1. cesium auride (311) [Fm$\bar{3}$m, No. 225]: r²SCAN surface energy σ 0.20 J/m^2